Simulation summary

PBEsol gives ZrRuNiMg (space group F$\bar{4}$3m) a mean density of states in a window of roughly ±0.2 eV centred on E$_{F}$ of 0.364 states/eV per atom, a Fermi velocity averaged over the Fermi surface of 3.470 10⁵ m/s, an arithmetic mean of the Voigt and Reuss shear moduli of 61.98 GPa, a Young's modulus (Voigt–Reuss–Hill average) of 163.4 GPa, an elastic constant C$_{11}$ of 214.3 GPa and an elastic constant C$_{12}$ of 117.3 GPa.

PBEsol predicts that CuHg$_{2}$GaTeS$_{3}$ (space group Cm) has an E$_{form}$ of -0.32 eV per atom.

SCAN+rVV10 predicts that TaRuVN$_{3}$ (space group P3) (remark: doubtful: it includes the strain energy of another functional's geometry) has an E$_{form}$ of -0.66 eV per atom.

LDA predicts that Ga$_{4}$SnAs$_{2}$Se (space group I$\bar{4}$2m) has a frequency of the lowest Γ-point optical mode (negative values denote imaginary frequencies) of 63.23 1/cm.